At the HSE06 level, a neutral Sc vacancy in ScRu2P2 in I4/mmm (25-atom cell) shows a density of states N(E) averaged over approximately EF ± 0.4 eV of 0.281 states/eV per atom. According to LDA, In(Al) (site 2 of 3) in TaIr4Al5 in P4/mmm, #123 (substituted fraction x = 1/20) (remark: doubtful: it includes the strain energy of another functional's geometry) has a ΔE_sub of 1.57 eV. According to r2SCAN, CrCo4 in I4/m, #87 (remark: doubtful) has a density of states N(E) averaged over approximately EF ± 0.2 eV of 1.026 states/eV per atom, a spin polarization near the Fermi level of -60.23 % and a largest local magnetic moment (spin contribution) of 2.568 Bohr magnetons. At the HSE06 level, V(Cd)^{×} (site 2 of 2) in MgBeCd2Te4 in Cm, #8 (48-atom supercell, referenced to the pure elements) (remark: doubtful: it includes the strain energy of another functional's geometry) shows a formation enthalpy of 3.17 eV.